Simulation summary

[B3LYP+SOC] tetragonal HgMgTe2 (space group P-4m2), +1% biaxial strain in the (001) plane (remark: without LO-TO splitting): ω_max(Γ) = 234 cm⁻¹
[DFT-r2SCAN] rhombohedral AlInPAs (space group R3m), +2% biaxial strain in the (0001) plane: atomic volume = 25.0 Å³ per atom
[DFT-r2SCAN] trigonal PdV2BaO8 (space group P-3), -1% biaxial strain in the (11-20) plane: lattice parameter c = 7.341 angstrom, ρ = 4.687 g/cm3, average distance from each atom to its closest neighbor = 1.823 angstrom, shortest V nearest-neighbour distance = 1.653 angstrom, largest V–ligand distance in the first coordination shell = 1.734 angstrom, strain perpendicular to the (11-20) plane = 0.619 %
[DFT-r2SCAN] Ag7Cu (space group Fmmm): atomic volume = 16.6 Å³ per atom